Simulation summary

crystal	space group	system	functional	remark	result
Cu2Al5	-	(101) film, about 8 Å thick, with Co for the outermost Cu	r2SCAN	doubtful	density of states within about 0.2 eV of the Fermi level 0.334 states/eV per atom; largest spin moment on one atom 1.677 μB
(11-20)-oriented rhombohedral IrRhCoNi surface	R3m	film thickness 3.9 Å	r2SCAN	-	density of states within about 0.2 eV of the Fermi level 1.145 states/eV per atom; spin polarisation near the Fermi level -19.00 %; largest spin moment on one atom 2.227 μB
tetragonal VRh2Ga	P4/mmm	-	PBEsol	-	density of states within about 0.2 eV of the Fermi level 0.651 states/eV per atom; mean Fermi velocity 4.586 10⁵ m/s; shear modulus (Hill average) 107.4 GPa; Young's modulus (Hill average) 279.6 GPa; elastic constant C11 413.3 GPa; elastic constant C12 111.7 GPa
tetragonal WMo14Al	P4/mmm	V_Mo^{0} (site 1 of 5), 32-atom host supercell	r2SCAN	-	density of states within about 0.4 eV of the Fermi level 0.686 states/eV per atom